{"formula": "Cu2HgSnTe2S2", "sg": "C2", "xc": "hybrid DFT (HSE06)", "calculated least direct gap [eV]": 0.52, "calculated band gap with spin-orbit coupling [eV]": 0.43}
{"formula": "PdV20Si4C7 (110) surface", "sg": "Cmm2", "xc": "DFT (r2SCAN)", "surface energy [J/m²]": 2.46}
{"formula": "NbS2", "sg": "P-6m2", "experiment": "NbS2 (rhombohedral, R3m): density = 4.4 g/cm³ (298 K)", "xc": "rev-vdW-DF2", "density [g/cm³]": 4.55, "energy above competing phases [meV/atom]": 6, "states at Fermi level [per eV per atom]": 0.94}
{"formula": "RhSbAs", "sg": "P2_1/c", "xc": "a fit to the RPA's screening (on r2SCAN's bands)", "inverse range of the screening [Å⁻¹]": 1.35}